Computed values

We ran r2SCAN+D3(BJ) on a tantalum dopant on a niobium site in tetragonal Pd2Pt5Nb (I4/mmm) (1 in 5) and found that its substitutional energy is -0.26 eV.
When In substituting for Si in ScPd5Si (P4/mmm) (1 in 4) is calculated with r2SCAN+rVV10, the substitutional energy is 1.96 eV.
When a germanium dopant on a bismuth site (11-fold site) in a sheet of BiCu (1 in 16) is calculated with vdW-DF3-opt1 (remark: doubtful: it includes the strain energy of another functional's geometry), the substitutional energy is 0.32 eV.
When a phosphorus dopant on a silicon site (next to 3 C) in monoclinic Ge2SiC (Pm) (1 in 6) is calculated with SG4 (remark: doubtful: it includes the strain energy of another functional's geometry), the substitutional energy is 1.59 eV.
We ran DFT (r2SCAN) on Rh substituting for Ti in Ti3InN (Pm-3m) (1 in 24) and found that its substitutional energy is 0.84 eV.
We ran vdW-DF-cx on a selenium dopant on an oxygen site in 2H-silver aluminate (1 in 16) (remark: doubtful: it includes the strain energy of another functional's geometry) and found that its substitutional energy is 5.42 eV.
We ran SevenNet-l3i5+D3(BJ) (machine-learned potential) on a fluorine dopant on an oxygen site in rhombohedral AlGaO2 (R-3m) (1 in 14) and found that its substitutional energy is 0.00 eV.
When a zinc dopant on an aluminum site in tetragonal Al2Ru3Nb (P4/mmm) (1 in 8) is calculated with DFT-PBEsol (remark: doubtful), the substitutional energy is 1.47 eV.
We ran DFT (r2SCAN) on an yttrium dopant on a radium site in tetragonal Al2RaTe4 (I422) (1 in 4) (remark: doubtful) and found that its substitutional energy is 2.66 eV.
When an iron dopant on a tin site in tetragonal tin disulfide (I4_1/amd) (1 in 8) is calculated with WC (remark: doubtful: it includes the strain energy of another functional's geometry), the substitutional energy is 0.68 eV.
We ran DFT (r2SCAN) on a mercury dopant on an aluminum site in AlZr3C2 MAX phase (1 in 6) and found that its substitutional energy is 0.33 eV.
When Cr substituting for Ge in Zr3GeO8 (I-42m) (1 in 4) is calculated with DFT (r2SCAN), the substitutional energy is -0.28 eV.
When B substituting for C in Y2CN2O2 (P63/mmc) (1 in 6) is calculated with DFT-PBEsol, the substitutional energy is 1.08 eV.
When Bi substituting for Sb in Hf5CuSb3 (P63/mcm) (1 in 12) is calculated with hybrid DFT (HSE06), the substitutional energy is 1.00 eV.
When Bi substituting for Pb (site 2 of 2) in Pb6Se5 (C2/m) (1 in 18) is calculated with DFT (r2SCAN) (remark: doubtful: the cells may differ in a second way, such as a distortion that only some of them made, so their differences needn't come from the stated change), the substitutional energy is 0.81 eV.
We ran DFT (r2SCAN) on an aluminum dopant on a mercury site in monoclinic HgSbTeI (Cm) (1 in 6) and found that its substitutional energy is 0.27 eV.
We ran SOGGA on a tin dopant on a gallium site in tetragonal GaRh2LaGe (I4mm) (1 in 5) (remark: doubtful: it includes the strain energy of another functional's geometry) and found that its substitutional energy is 0.33 eV.
When a silver dopant on a platinum site in orthorhombic platinum silicide (Pnma) (1 in 16) is calculated with DFT-PBEsol, the substitutional energy is 2.20 eV.
We ran DFT-PBEsol on a chlorine dopant on a tellurium site in orthorhombic ScTeS (Cmcm) (1 in 12) and found that its substitutional energy is -1.42 eV.
When Ag substituting for Mg in karrooite (MgTi2O5) (Cmcm) (1 in 6) is calculated with MACE-MPA-0 (machine-learned potential), the substitutional energy is 6.18 eV.
We ran r2SCAN+rVV10 on a mercury dopant on a cadmium site (next to 3 S and 1 Te) in trigonal Zn4Cd2S3Te3 (P3m1) (1 in 8) and found that its substitutional energy is 1.07 eV.
We ran hybrid DFT (HSE06) on a cadmium dopant on a palladium site (site 1 of 3) in tetragonal ZnPd8Mg2 (P4/mmm) (1 in 32) and found that its substitutional energy is -0.87 eV.
When an aluminum dopant on an iron site in orthorhombic Pt3Co3Fe2 (Pmmm) (1 in 8) is calculated with DFT-PBEsol, the substitutional energy is -1.44 eV.
We ran DFT (r2SCAN) on a gold dopant on a palladium site (site 3 of 3) in tetragonal InPd4La2Si3 (P-4m2) (1 in 16) and found that its substitutional energy is 0.43 eV.